Simulation summary

crystal	system	method	remark	VBM depth below vacuum [eV]
In2SeS	sheet	PBEsol+D3(BJ)	doubtful	6.24
Br1 I1 Ni1	two-dimensional structure	DFT-PBEsol	doubtful	4.90
WSe2 (tungsten selenide)	two-dimensional structure, in the WS2 lattice	revPBE	-	4.85
ordered W0.5Mo0.5S2	two-dimensional structure, uniaxial strain of -1.5% parallel to the shortest primitive vector	DFT-PBE	-	5.78
CrOCl	sheet	DFT-PBEsol	-	5.53
ordered W0.5Mo0.5STe	two-dimensional structure, biaxial in-plane strain ε = +3%	DFT-r2SCAN	-	5.29
Bi2 Ge1 Te4	two-dimensional structure, -0.5% in-plane uniaxial strain perpendicular to the shortest lattice vector	DFT-PBEsol	doubtful	4.67
S2 Se2 Sn1 Zn3	two-dimensional structure	DFT-PBE	doubtful	4.89